DFT (LDA) run on wurtzite CuCl in P63mc, (11-20) surface, 5.6 Å film finished: γ_surf = 0.14 J/m2
PET-OMat-S (machine-learned potential) run on ScGaN2(11-20) surface in P3m1, No. 156, film thickness 5.0 Å finished: γ_surf = 1.42 J/m2
DFT (PBEsol) run on L11 NiCu in R-3m, (11-20) surface, 6.2 Å film finished: γ_surf = 2.42 J/m2
PBEsol+D3 run on MgZnTe2(11-20) surface in R3m, No. 160, film thickness 4.4 Å (remark: doubtful: it includes the strain energy of another functional's geometry) finished: γ_surf = 0.47 J/m2
DFT (LDA) run on NaYF4(11-20) surface in R-3m, No. 166, film thickness 5.7 Å finished: γ_surf = 0.70 J/m2
MACE-MPA-0+D3(BJ) (machine-learned potential) run on ZrPtSi(001) surface in Pnma, No. 62, film thickness 7.5 Å finished: γ_surf = 2.80 J/m2
DFT (PBEsol) run on Al2CO in P-6m2, (11-20) surface, 5.2 Å film finished: γ_surf = 1.42 J/m2
PET-OMat-S (machine-learned potential) run on Ga2Al2SbAs3(11-20) surface in R3m, No. 160, film thickness 8.3 Å finished: γ_surf = 0.55 J/m2
PET-MAD-S 1.6 (machine-learned potential) run on Sc2AlIn3N6 in C2/m, (010) surface, 14.3 Å film finished: γ_surf = 2.07 J/m2
PET-MAD-S 1.6 (machine-learned potential) run on WGeSi(100) surface in I4mm, No. 107, film thickness 9.9 Å finished: γ_surf = 2.46 J/m2
DFT (LDA) run on AuCu2 in P-3m1, (11-20) surface, 5.4 Å film finished: γ_surf = 1.63 J/m2
DFT (PBEsol) run on Heusler VCo2Sn(110) surface, film thickness 8.4 Å finished: γ_surf = 1.61 J/m2
DFT (PBE) run on InGaAl2N4 in I-4, (100) surface, 11.5 Å film finished: γ_surf = 2.42 J/m2
DFT (PBE) run on rock-salt NbC in Fm-3m, (001) surface, 6.7 Å film finished: γ_surf = 1.43 J/m2; vs measured: NbC (Fm-3m): mean surface energy = 2.35 J/m²
DFT (PBEsol) run on MnZn(110) surface in Pm-3m, No. 221, film thickness 6.2 Å finished: γ_surf = 1.85 J/m2
PET-MAD-S 1.6 (machine-learned potential) run on SnGe4STe4 in R3m, (11-20) surface, 4.2 Å film finished: γ_surf = 0.20 J/m2